A N-for-C substitution neighboring an As-for-Si substitution (N_C–As_Si) in 4H-SiC (P6₃mc) (4H polytype, charge +1, spin 1/2, on the hexagonal site of C and the quasi-cubic site of Si, about Cs symmetry, nucleus: C with 3 Si at 1.88 to 1.90 Å and 1 As at 1.92 Å, 1.92 Å from the atom with the most spin) was studied in r²SCAN on HSE06 geometries, where its site spin magnetisation (Voronoi-cell integration) equals 0.059 electrons.

Within HSE06 hybrid DFT, interstitial Mo (Moᵢ) in monoclinic HfO₂ (P2₁/c) (charge -3, spin 1/2, about C1 symmetry, nucleus: Hf with 7 O at 2.10 to 2.28 Å and 1 Mo at 2.55 Å, 2.55 Å from the atom with the most spin) (remark: this charge is never the stable one) is found to have a site spin magnetisation (Voronoi-cell integration) of 0.175 electrons, a s-projected spin magnetization within the atom's PAW sphere of 0.002 electrons, a p-projected spin magnetization within the atom's PAW sphere of 0.004 electrons and a d-orbital spin population in the atom's PAW sphere of 0.123 electrons.

Within PBEsol on HSE06 geometries, a lattice vacancy (V_Si) in Si (charge +1, spin 1/2, about D2d symmetry, nucleus: Si with 4 Si at 2.35 to 2.41 Å, 2.39 Å from the atom with the most spin, mean of 4 alike) (remark: the ground state is unsure; may not be the lowest state of this charge; not fully relaxed; not the lowest state that a search found) is found to have a site spin magnetisation (Voronoi-cell integration) of 0.002 electrons.